Computed values

formula & space group & theory & formation energy per atom [eV per atom] \\
\hline
Mg2RhIrSn4 & Amm2, #38 & r²SCAN & -0.4 \\
C14H10CdN6Zn & Cccm, #66 & r2SCAN+rVV10 & 0.1 \\
CuAg8 & C2/m, #12 & r²SCAN & 0.0 \\
Cs2MgU3O12 & R-3m, #166 & r²SCAN & -2.8 \\
TaV6Mo5 & Cmmm, #65 & r²SCAN & -0.1 \\
Ni5RuGa6 & Cmmm, #65 & r²SCAN & -0.3 \\
Na2CaCdF6 & P2_1/c, #14 & r²SCAN & -3.2 \\
Sr3Pd2Ga3 & Cmcm, #63 & r²SCAN & -0.6 \\
Hg3S2 & Fdd2 & r2SCAN+rVV10 & -0.1 \\
Rb2NaAlSb2 & Ibam, #72 & r2SCAN+rVV10 & -0.6 \\
Pd4AgSe & P2_1/m, #11 & r²SCAN & -0.1 \\
Ca2Rh3PtSi4 & P-4m2, #115 & r²SCAN & -1.0 \\